{"compound": "Mo₁₀PSi₅", "space_group": "C2, monoclinic", "system": "neutral silicon-on-molybdenum antisite defect (6-fold site), 32-atom supercell", "method": "OFR2", "electronic density of states near the Fermi level (within about 0.4 eV) [states/eV per atom]": 0.709}
{"compound": "Al₈Ge", "space_group": "I4/mmm, tetragonal", "method": "r2SCAN meta-GGA", "remark": "doubtful", "electronic density of states near the Fermi level (within about 0.4 eV) [states/eV per atom]": 0.412}
{"compound": "TiNb2Ru6Al3", "space_group": "C2/m", "system": "Cd substituting for Al (site 2 of 2), 1 in 6", "method": "EV93", "electronic density of states near the Fermi level (within about 0.4 eV) [states/eV per atom]": 0.604}
{"compound": "Hf3CuZn8", "space_group": "Cm", "method": "optB88-vdW", "electronic density of states near the Fermi level (within about 0.4 eV) [states/eV per atom]": 0.602}
{"compound": "Mg₂O₄V", "space_group": "Fd3̄m, cubic", "system": "arsenic substitutional on oxygen, 1-in-16 replacement", "method": "PBEsol+U", "electronic density of states near the Fermi level (within about 0.4 eV) [states/eV per atom]": 0.046, "spin polarization near the Fermi level [%]": 29.51, "M_tot per cell [μ_B]": 3, "max. atomic spin moment m_s [μ_B]": 1.008}
{"compound": "C₄Hf₂NbSi", "space_group": "Pmc2₁, orthorhombic", "system": "neutral missing hafnium atom (site 1 of 2), 32-atom supercell", "method": "mBEEF", "remark": "doubtful: the average over energy may be far from the value at the Fermi level itself, and can even change the other way", "electronic density of states near the Fermi level (within about 0.4 eV) [states/eV per atom]": 0.183}
{"compound": "Hf5PtZn4", "space_group": "P4/mmm", "system": "Hg substituting for Zn (next to 8 Hf, 1 Pt and 5 Zn), 1 in 16", "method": "r2SCAN+SOC", "electronic density of states near the Fermi level (within about 0.4 eV) [states/eV per atom]": 0.532}
{"compound": "Mo2Cr3Fe", "space_group": "R-3m", "system": "neutral Cr vacancy, 24-atom cell", "method": "DFT (PBEsol)", "electronic density of states near the Fermi level (within about 0.4 eV) [states/eV per atom]": 1.327, "spin polarization near the Fermi level [%]": 0.12, "M_tot per cell [μ_B]": 0.511, "max. atomic spin moment m_s [μ_B]": 0.284}